DFT results

With r²SCAN+rVV10//rev-vdW-DF2, we obtain for adsorbed SiCl + adsorbed H → adsorbed HCl + adsorbed Si over Ru(0001) (remark: the same calculation in rev-vdW-DF2 missed its lab check; probably too high; only an estimate, as no saddle converged) an activation barrier from the separately adsorbed reactants of 2.27 eV.

Calculations on the reaction MoF5* + Al* → MoF4* + AlF* on Mo(110) with optB88-vdW//rev-vdW-DF2 (remark: the same calculation in rev-vdW-DF2 missed its lab check; only an estimate, as no saddle converged) yield an activation barrier from the separately adsorbed reactants of 0.33 eV.